{"formula": "orthorhombic titanium dioxide (TiO2)", "sg": "Pca21, orthorhombic", "case": "in the ZrO2 lattice", "xc": "PBE", "remark": "doubtful: the result may have an error that comes from the set-up or the analysis", "average nearest-neighbor distance at the 7-coordinate Ti site [Å]": 2.158}